Relaxed structures from a DFT study of interstitial O near the interface of SiO2 on GaN(1-100)

They can include metastable forms and reference structures, such as a clean host or a free molecule. Learned potentials proposed many of the starting structures, and made any amorphous part.

A periodic cell (Ga160H8N160O141Si70), relaxed in HSE06:
539
Lattice="12.7344 10.3688 0 -12.7344 10.3688 0 -0.7418 0.9081 25.2844" pbc="T T T"
N -1.839 4.697 0.413
N -1.83 15.064 0.42
Ga -1.825 2.723 0.592
N 4.589 4.832 0.622
Ga -1.8 7.93 0.641
Ga 1.401 8.04 0.593
N 10.858 9.883 0.645
N -11.264 10.028 0.604
N 1.469 10.033 0.602
Ga -1.822 13.092 0.6
N 4.575 15.204 0.633
Ga 1.4 18.407 0.608
Ga 1.412 2.787 0.685
N -5.023 4.604 0.696
N 1.403 4.74 0.664
Ga -5 8.015 0.687
Ga 7.753 8.012 0.687
N -1.877 9.885 0.65
Ga 1.408 13.16 0.693
N -5.009 14.971 0.698
N 1.401 15.111 0.677
Ga -1.793 18.297 0.653
Ga -8.18 8.052 0.811
Ga 4.574 8.055 0.77
N -8.105 10.006 0.832
N 4.63 10.011 0.821
Ga -8.131 13.243 0.801
Ga 4.597 13.247 0.806
N -5.031 9.984 0.909
N 7.703 9.982 0.899
Ga -4.994 13.059 0.947
Ga 7.734 13.061 0.938
Ga -0.209 0.231 1.494
Ga -3.399 5.358 1.533
Ga -0.246 5.418 1.461
Ga -0.209 10.601 1.5
Ga -3.387 15.725 1.544
Ga -0.246 15.787 1.476
N -0.218 2.181 1.568
Ga 6.182 5.421 1.647
Ga 2.982 5.474 1.577
N -3.397 7.307 1.607
N -0.181 7.371 1.568
N 2.947 7.417 1.625
N -0.217 12.551 1.581
Ga 2.972 15.844 1.6
N -3.381 17.673 1.624
N -0.177 17.738 1.59
Ga -6.562 5.422 1.653
N -6.571 7.365 1.69
N 6.174 7.365 1.671
Ga -9.741 10.644 1.692
Ga -3.381 10.577 1.726
Ga 2.995 10.65 1.687
Ga 9.352 10.575 1.718
N -3.322 12.52 1.731
N 9.407 12.519 1.718
N -9.743 12.594 1.678
N 2.987 12.6 1.687
N 2.924 17.785 1.678
Ga -6.581 10.631 1.84
Ga 6.154 10.633 1.832
N -6.614 12.57 1.836
N 6.117 12.572 1.833
N -0.227 4.778 3.339
Ga -0.22 2.813 3.408
N -3.394 4.767 3.402
N 2.992 4.799 3.414
Ga -3.392 7.966 3.44
Ga -0.192 7.995 3.403
Ga 2.987 8.024 3.442
N -0.203 9.964 3.379
Ga -0.219 13.186 3.421
N -3.377 15.138 3.419
N -0.224 15.149 3.355
N 2.974 15.174 3.44
Ga -0.195 18.366 3.424
N -0.201 20.329 3.371
Ga -3.362 2.815 3.511
Ga 2.978 2.846 3.495
Ga -9.787 8.018 3.505
Ga -6.573 7.995 3.527
Ga 6.178 7.996 3.508
Ga 9.36 7.963 3.461
N -3.377 9.925 3.53
N 9.354 9.921 3.519
N -9.76 9.975 3.499
N 2.975 9.982 3.494
Ga -3.356 13.186 3.526
Ga 2.97 13.218 3.507
N -6.569 15.166 3.488
N 6.154 15.168 3.494
N -6.579 9.945 3.614
N 6.156 9.947 3.604
Ga -6.578 13.217 3.608
Ga 6.153 13.218 3.606
Ga -1.796 5.407 4.324
Ga 1.371 5.417 4.309
N -1.79 7.359 4.344
N 1.412 7.365 4.301
Ga 1.356 15.791 4.346
N -1.772 2.16 4.391
N 1.364 2.19 4.362
Ga -4.964 5.417 4.388
Ga 4.558 5.439 4.392
N -8.19 7.383 4.429
N -4.966 7.364 4.424
N 4.563 7.386 4.402
N 7.775 7.362 4.415
Ga -11.376 10.606 4.364
Ga -1.764 10.589 4.386
Ga 1.357 10.612 4.37
Ga 7.776 10.593 4.449
Ga 10.967 10.577 4.371
N -1.767 12.545 4.42
N 1.361 12.568 4.386
N 7.779 12.553 4.446
Ga -4.958 15.787 4.389
Ga -1.783 15.781 4.351
Ga 4.55 15.807 4.404
N -1.77 17.732 4.389
N 1.361 17.743 4.417
Ga -8.189 10.612 4.46
Ga -4.959 10.593 4.459
Ga 4.547 10.615 4.455
N -8.191 12.566 4.457
N -4.953 12.553 4.452
N 4.542 12.57 4.459
Ga 1.463 8.009 6.12
Ga -1.812 2.789 6.217
Ga 1.381 2.808 6.2
N -1.844 4.728 6.158
N -4.978 4.786 6.232
N 1.397 4.751 6.154
N 4.566 4.795 6.232
Ga -1.843 8.026 6.17
Ga 4.579 8.017 6.247
N -11.363 9.974 6.211
N -1.786 9.965 6.241
N 1.365 9.953 6.215
N 10.952 9.962 6.22
Ga -1.785 13.189 6.248
Ga 1.36 13.194 6.228
N -1.792 15.148 6.205
N -4.967 15.155 6.232
N 1.363 15.153 6.199
N 4.557 15.163 6.243
Ga -1.773 18.375 6.232
Ga -8.187 8.016 6.27
Ga -4.98 8.008 6.264
Ga 7.77 8.008 6.252
N -8.184 9.966 6.277
N -4.971 9.961 6.285
N 4.549 9.971 6.271
N 7.76 9.959 6.272
Ga -8.178 13.212 6.271
Ga -4.964 13.202 6.273
Ga 4.55 13.207 6.276
Ga 7.765 13.199 6.269
Ga 1.373 18.386 6.251
N -0.206 7.207 6.738
N -0.214 2.195 7.144
Ga -0.229 5.299 7.053
Ga -3.377 5.415 7.148
Ga 2.951 5.441 7.126
N -9.776 12.56 7.149
Ga -6.567 15.798 7.147
Ga 2.95 15.802 7.14
N -6.586 7.379 7.175
N -3.369 7.374 7.172
N 2.999 7.391 7.162
N 6.168 7.379 7.162
Ga -9.783 10.608 7.164
Ga -6.582 10.61 7.166
Ga -3.373 10.614 7.173
Ga -0.2 10.569 7.195
Ga 2.947 10.599 7.167
Ga 6.152 10.61 7.159
Ga 9.361 10.597 7.157
N -0.212 12.538 7.174
N -6.569 12.567 7.166
N -3.376 12.567 7.193
N 2.949 12.559 7.153
N 6.162 12.568 7.165
N 9.348 12.55 7.185
Ga -3.374 15.791 7.154
Ga -0.215 15.795 7.151
Ga 6.163 15.796 7.153
N -3.361 17.743 7.156
N -0.195 17.747 7.204
N 2.954 17.755 7.204
Ga -0.205 20.974 7.153
O 0.471 7.408 8.003
Ga -0.228 2.847 8.973
N -3.379 4.796 8.996
N -0.233 4.812 8.954
N 2.934 4.822 8.967
Ga -6.591 8.022 9.012
Ga -3.358 8.034 9.005
Ga 6.138 8.02 9
N -9.782 9.974 8.992
N -6.592 9.973 8.99
N -3.382 9.988 9.009
N 2.937 9.977 9.002
N 6.141 9.972 8.982
N 9.351 9.973 8.99
Ga -9.786 13.226 8.965
Ga -6.576 13.219 8.992
Ga -3.401 13.22 9.028
Ga -0.226 13.206 8.994
Ga 2.963 13.215 8.971
Ga 6.165 13.213 8.993
Ga 9.343 13.21 9.019
N -6.572 15.171 8.99
N -3.386 15.167 9
N -0.223 15.165 8.996
N 2.954 15.172 8.974
N 6.171 15.168 8.995
Ga -3.365 18.386 8.987
N -0.207 20.339 8.986
Ga 2.919 8.025 9.052
N -0.22 10.039 9.079
Ga -0.181 18.39 9.055
Ga 2.955 18.398 9.059
Ga -0.154 8.173 9.507
N -1.801 2.21 9.937
N 1.362 2.189 9.855
Ga -4.964 5.416 9.936
Ga -1.799 5.427 9.948
Ga 1.346 5.506 9.902
Ga 4.545 5.457 9.868
N -4.967 7.372 9.873
N 7.761 7.369 9.86
Ga -11.36 10.592 9.931
Ga -8.191 10.605 9.906
Ga -5.006 10.635 9.885
Ga 4.546 10.594 9.907
Ga 7.735 10.63 9.87
Ga 10.944 10.616 9.904
N -8.179 12.568 9.862
N 1.376 12.578 9.88
N 4.565 12.559 9.869
N 7.741 12.588 9.949
Ga -4.974 15.786 9.935
Ga 1.368 15.83 9.911
Ga 4.558 15.817 9.876
N -8.185 7.398 9.983
N -1.812 7.389 10.038
N 4.543 7.406 9.969
Ga 1.4 10.628 9.988
Ga -1.822 10.661 9.958
N -5.002 12.591 9.956
N -1.815 12.606 9.963
Ga -1.808 15.789 9.955
N -1.782 17.742 9.951
N 1.398 17.775 10.078
N 1.478 7.433 10.291
Ga 1.366 2.884 11.633
Ga 7.766 8.044 11.643
N 1.343 4.839 11.711
N 4.55 4.819 11.673
Ga -4.97 8.047 11.661
N -8.21 9.97 11.724
N -5.019 9.992 11.685
N 4.525 9.969 11.73
N 7.717 9.989 11.669
N 10.945 9.963 11.719
Ga -8.192 13.229 11.661
Ga 4.554 13.226 11.666
Ga 1.375 13.264 11.657
N 1.357 15.222 11.725
N 4.559 15.183 11.678
Ga -1.795 2.862 11.774
N -4.95 4.786 11.797
N -1.832 4.811 11.805
Ga -8.165 8.036 11.848
Ga 4.569 8.033 11.84
N -11.355 9.944 11.754
N -1.801 9.973 11.768
N 1.38 9.965 11.817
Ga -5.031 13.217 11.816
Ga -1.803 13.244 11.801
Ga 7.711 13.212 11.81
N -4.954 15.159 11.797
N -1.834 15.187 11.813
Ga -1.781 18.385 11.771
Ga -1.817 8.021 11.868
Ga 1.406 18.394 12.011
Ga 1.456 8.043 12.157
N -9.793 12.608 12.513
N 2.953 12.619 12.53
N -0.17 2.156 12.61
Ga 2.969 5.421 12.646
N -6.493 7.344 12.618
N 6.243 7.344 12.61
Ga -3.43 10.602 12.626
Ga 9.322 10.594 12.584
N -0.169 12.542 12.627
N 9.336 12.527 12.634
Ga -6.598 15.757 12.648
N -3.418 17.806 12.646
N -3.447 7.43 12.7
Ga -9.782 10.628 12.712
Ga -6.614 10.557 12.668
Ga -0.213 10.571 12.736
Ga 2.972 10.644 12.744
Ga 6.132 10.554 12.664
N -6.654 12.521 12.719
N -3.409 12.536 12.656
N 6.09 12.519 12.722
Ga 2.983 15.795 12.654
Ga 6.144 15.757 12.65
Ga -0.208 20.926 12.687
Ga -3.4 5.444 12.822
Ga -0.218 5.383 12.759
Ga -3.402 15.827 12.816
Ga -0.218 15.758 12.756
N -0.246 17.71 12.906
N -0.256 7.338 12.964
N 3.119 7.376 13.15
N 3.092 17.751 13.102
H -3.39 12.818 13.635
H 9.364 12.794 13.617
O 2.872 4.457 14.147
Si 0.032 2.768 14.24
O -6.661 9.544 14.186
O 6.095 9.544 14.184
O -3.606 9.788 14.216
O 9.162 9.79 14.181
H -9.854 10.292 14.194
H 2.93 10.308 14.227
Si -9.85 13.242 14.155
Si 2.901 13.254 14.17
O -6.756 14.785 14.174
O 2.892 14.838 14.158
O 5.996 14.787 14.178
Si -3.517 18.568 14.249
O -0.198 4.345 14.253
Si -6.382 7.976 14.265
Si 6.376 7.976 14.256
Si -3.55 8.196 14.3
O -0.245 9.626 14.305
Si -6.989 13.217 14.324
Si 0.041 13.159 14.255
Si 5.761 13.219 14.327
O -0.183 14.737 14.261
O -0.23 19.999 14.262
Si -0.588 18.463 14.51
O -3.285 5.048 14.601
Si -0.609 8.091 14.561
O -3.282 15.415 14.593
O 1.502 2.308 14.776
O -8.472 12.735 14.813
O 1.512 12.696 14.787
O 4.278 12.744 14.825
O -7.544 7.082 14.944
Si 3.657 7.477 14.912
O -4.938 7.62 14.928
O 7.834 7.617 14.886
Si 3.617 17.86 14.884
O -2.132 18.14 14.932
O 5.234 7.081 14.964
O -2.157 7.784 14.982
O -1.086 1.934 15.051
O -1.078 12.322 15.061
O -6.076 12.533 15.431
O 6.679 12.539 15.432
O -9.058 8.923 15.682
O 3.706 8.914 15.701
O 0.142 7.393 15.796
O 2.831 16.83 15.841
O 0.155 17.775 15.758
O 2.863 6.45 15.865
Si -3.381 4.723 16.171
Si -3.385 15.095 16.164
O -4.84 4.154 16.532
O -4.841 14.51 16.511
Si -1.375 2.303 16.592
O -2.363 3.544 16.593
Si -1.37 12.686 16.603
O -2.354 13.931 16.602
Si -5.476 13.08 16.821
Si 7.262 13.088 16.83
O -4.497 11.86 17.143
O 8.234 11.867 17.161
O 0.021 2.729 17.267
O -3.111 5.883 17.259
Si -8.846 9.167 17.288
Si 3.904 9.168 17.305
O 0.03 13.101 17.275
O -3.141 16.257 17.255
Si 0.098 7.596 17.413
O -1.966 11.421 17.402
O 10.766 11.409 17.396
Si 0.086 17.969 17.377
Si 2.792 6.423 17.494
Si 2.771 16.792 17.471
O 0.398 9.172 17.61
O 0.392 19.542 17.59
O -9.945 10.299 17.652
O 2.797 10.297 17.656
O 1.232 16.966 17.93
O 1.253 6.599 17.954
O -9.115 7.712 17.96
O 3.637 7.715 17.983
O -7.457 9.629 18.005
O 5.288 9.637 18.023
O -6.45 13.331 18.066
O 6.275 13.336 18.065
O 3.4 15.472 18.15
O 3.426 5.104 18.167
O -1.248 7.294 18.226
Si -3.379 11.455 18.19
Si 9.36 11.457 18.196
O -1.264 17.667 18.184
Si -11.297 9.996 18.488
Si 1.448 9.999 18.498
Si -2.616 6.545 18.64
Si -2.626 16.922 18.627
Si 0.432 2.514 18.811
O -3.699 10.027 18.789
O 9.033 10.034 18.801
Si 0.43 12.886 18.822
O 1.649 3.471 19.107
O -3.796 7.519 19.149
O -11.92 11.345 19.066
O 0.828 11.351 19.075
O 1.629 13.858 19.142
O -3.8 17.896 19.146
Si 3.103 4.035 19.347
O -3.328 12.604 19.329
O 9.428 12.608 19.331
Si 3.095 14.408 19.342
O -8.58 13.194 19.402
O 4.135 13.187 19.375
Si -6.997 12.938 19.522
Si 5.72 12.945 19.518
Si -7.107 9.856 19.599
Si 5.633 9.866 19.616
O 1.854 9.019 19.689
O 1.839 19.389 19.683
O -0.776 2.946 19.768
Si -4.179 8.914 19.837
Si 8.558 8.919 19.845
O -6.698 11.396 19.836
O 6.035 11.409 19.848
O -0.795 13.309 19.76
O -2.306 5.603 19.942
O -2.303 15.987 19.933
O -5.792 8.999 20.04
O 6.947 9.009 20.06
Si -2.128 2.395 20.431
Si -2.147 12.768 20.427
O -8.419 9.568 20.525
O 4.322 9.577 20.541
O -6.331 13.793 20.732
O 6.366 13.812 20.729
O 3.113 4.695 20.81
Si -9.815 8.786 20.838
O 3.145 15.059 20.808
O 3.326 7.249 20.936
Si 2.928 8.79 20.851
O 3.311 17.612 20.912
O -1.845 11.292 20.968
O 10.909 11.284 20.963
O -4.571 5.323 21.161
O 5.479 5.815 21.222
O -3.312 9.115 21.207
O 9.433 9.111 21.21
O -4.567 15.711 21.156
O 5.484 16.217 21.232
Si -2.972 5.075 21.328
Si -2.968 15.459 21.322
O -2.641 3.496 21.487
Si 3.884 5.89 21.53
O -2.652 13.877 21.477
Si -6.037 15.159 21.538
Si 6.684 15.168 21.541
Si 3.886 16.271 21.529
O -0.675 9.001 21.771
Si -2.022 9.919 21.794
O -0.669 19.357 21.781
Si -2.011 20.284 21.794
O -10.667 9.156 22.148
O 2.064 9.17 22.149
O -2.39 5.755 22.712
O -2.379 16.131 22.708
Si 0.582 9.3 22.787
Si 0.589 19.658 22.795
O 3.499 5.78 23.108
O -12.413 10.873 23.123
O 0.316 10.883 23.121
O 3.486 16.172 23.106
O -6.019 15.041 23.161
O 6.694 15.048 23.163
O -2.208 10.421 23.312
O 10.531 10.42 23.31
O -4.517 11.042 23.836
O 8.217 11.042 23.827
O 2.632 11.27 23.849
O -7.299 11.07 23.896
O 5.432 11.076 23.887
O -10.098 11.257 23.854
O -4.465 6.597 23.951
O -4.449 16.963 23.953
Si -2.86 6.457 24.103
O -7.104 6.817 24.138
O 5.65 6.806 24.128
O 0.551 8.433 24.142
Si -2.845 16.825 24.106
O 0.559 18.798 24.156
Si -5.838 5.849 24.251
Si -2.985 11.401 24.293
Si 9.75 11.398 24.288
Si -11.63 11.653 24.267
Si 1.099 11.661 24.266
Si -5.819 16.209 24.251
O -2.639 2.59 24.368
O 0.795 2.845 24.369
Si 4.06 6.613 24.36
O -2.299 7.915 24.364
O -2.637 12.962 24.374
O 0.79 13.222 24.374
Si 4.04 16.99 24.372
O -2.283 18.282 24.377
O -9.253 8.098 24.53
O 3.509 8.096 24.491
H -5.715 8.738 24.456
H 7.061 8.728 24.457
Si 6.866 11.537 24.543
Si -8.696 11.665 24.508
Si 4.036 11.677 24.5
O -8.649 13.257 24.548
O 4.082 13.268 24.547
Si -5.868 11.536 24.552
O -5.775 13.107 24.668
O 6.955 13.108 24.659
H 0.691 5.98 24.982
H 0.691 16.355 24.997
